Computed values

- Si on Ga's site with added H near the interface of Si3N4 on the polar faces of GaN, 0.8 Å into the GaN from its (0001) gallium-face interface with Si3N4 (interface 1): r2SCAN (remark: one site in one model; one charge is only metastable; its depth differs with its charge; the same calculation in HSE06 missed its lab check) +2/+1 CTL relative to the GaN VBM 3.29 eV
- V_N near the Al0.5Ga0.5N/GaN(0001) interface, with the Al0.5Ga0.5N pseudomorphic, 0.9 Å into the GaN from interface 2 (N-face (000-1) GaN against Al0.5Ga0.5N), site bonded to 1 Al + 3 Ga: TASK (remark: one site in one model; the same calculation in HSE06 missed its lab check) +3/+1 CTL relative to the GaN VBM 0.05 eV, +1/0 CTL relative to the GaN VBM 2.80 eV, 0/-1 CTL relative to the GaN VBM 2.96 eV
- interstitial hydrogen close to the interface between SiO2 and GaN(1-100), site in a-SiO2 at 3.5 Å from interface no. 2, bound to 1 O in the +1 state and to 1 Si in the -1 state: HSE06 (remark: one site in one model; a metastable level; this method missed its lab check) 0/-1 CTL relative to the GaN VBM 1.40 eV, EC − Et (0/-1, GaN) 1.81 eV, defect level (0/-1) above EV of a-SiO2 2.56 eV, thermodynamic transition level (0/-1), energy below the conduction band minimum of amorphous SiO2 4.91 eV
- F on N's site with added H near the interface of Al2O3 on GaN(0001), 4.7 Å into the GaN from its (0001) gallium-face interface with Al2O3 (interface 1): r2SCAN (remark: one site in one model; a metastable level in HSE06; its depth differs with its charge; the same calculation in HSE06 missed its lab check) +3/+2 CTL relative to the GaN VBM 1.96 eV
- interstitial hydrogen close to the interface between HfO2 and GaN(0001), in the GaN layer, 2.5 Å from its Ga-polar (0001) boundary with HfO2 (interface 1), +1 state bonded to 1 N, -1 state to 3 Ga: HSE06 (remark: one site in one model; a metastable level; this method missed its lab check) 0/-1 CTL relative to the GaN VBM 1.90 eV, EC − Et (0/-1, GaN) 1.31 eV, defect level (0/-1) above EV of a-HfO2 2.98 eV, thermodynamic transition level (0/-1), energy below the conduction band minimum of amorphous HfO2 2.58 eV
- a Ga vacancy near the interface of pseudomorphic Al0.25Ga0.75N on GaN(0001), 1.6 Å into the GaN from interface 2, the N face, (000-1), of GaN against Al0.25Ga0.75N, at a site bonded to 4 N: HISS (remark: one site in one model; the same calculation in HSE06 missed its lab check) 0/-1 CTL relative to the GaN VBM 1.56 eV, -1/-2 CTL relative to the GaN VBM 2.26 eV, -2/-3 CTL relative to the GaN VBM 2.69 eV
- an O vacancy with 2 N in place of 2 O beside it near the interface of Al2SiO5 on GaN(0001), 0.8 Å into the amorphous Al2SiO5 from interface 1, the Ga face, (0001), of GaN against Al2SiO5: TASK (remark: one site in one model; a metastable level in HSE06; involves a charge at which two N have bonded as N2 or its anion; the defect moves or rebonds away from this site; includes a wider rearrangement of the stack; an unsure charge correction; its depth differs with its charge; the same calculation in HSE06 missed its lab check) +2/+1 CTL relative to the GaN VBM 1.82 eV